First-principles data

According to r2SCAN+rVV10, a shorted capacitor of polar (Pca21) Hf0.5Zr0.5O2 (001) between Mo(110) electrodes (8 cation planes thick, ordered alloy, bcc Mo strained to fit the film, abrupt single-domain model, polarization counted from cubic fluorite, with 1 O removed for each outermost cation at its top interface, polarized toward the top interface, planes counted from the interface that the polarization points away from) (remark: not checked against measurements) has a N(EF) in cation plane 7 of 0.059 per eV per cation and a N(EF) in cation plane 8 of 0.37 per eV per cation.
At the r2SCAN+rVV10 level, atomic argon (one atom) on free-standing pristine ML 1H-MoS2 (at the transition state for passing through) shows a distance from the midplane of the sheet of 0.01 Å, an Ar Bader charge of -0.13 e, a minimum Ar(guest)–Mo(sheet) distance of 2.24 Å, a pore dilation (average lateral displacement of the closest sheet atoms away from the guest species) of 0.40 Å, a maximum atomic displacement Δr_max within the membrane of 0.40 Å and a deformation energy E_def of the sheet of 5.33 eV.
At the rev-vdW-DF2 level, the conversion of adsorbed MoHF5 and adsorbed hydrogen into adsorbed MoF5 and adsorbed H2 on Mo(110) (remark: this method missed its lab check; only an estimate, as no saddle converged) shows a reaction barrier referenced to the separately adsorbed reactants of 1.17 eV.
At the RPBE//rev-vdW-DF2 level, the conversion of adsorbed Si2H6 and adsorbed chlorine into adsorbed SiH3SiH2 and adsorbed HCl on Co/Si-terminated CoSi(100) shows a reaction barrier referenced to the separately adsorbed reactants of 0.86 eV.